Computed values

Crystal; Space group; Theory; Formation energy [eV per atom]
KTb(SeO4)2; P-3; r2SCAN; -1.68
Nb₃RuTa₄; P4/mmm, No. 123; r2SCAN; -0.14
Br₆NaO₂Os₂; Immm, No. 71; r2SCAN+rVV10; -0.77
BeRu₃U₂; R3̄m, No. 166; r2SCAN; -0.34
Al₆HfNi₆; Immm, No. 71; r2SCAN; -0.59
MgMn₃Te₄; P4̄m2, No. 115; r2SCAN+rVV10; -0.66
C12H6F6N2O; C2/c; r2SCAN+rVV10; -0.57
ThMn12-type Fe₁₂Zr; I4/mmm, No. 139; r2SCAN; 0.00
Sr2RuNbO6; P4/mmm; r2SCAN; -2.65
CoNiZn₂; Cmmm, No. 65; r2SCAN; -0.09
MnRbScTe₃; Cmcm, No. 63; r2SCAN+rVV10; -1.19
La₅Pt₂Ru; C2/m, No. 12; r2SCAN; -0.73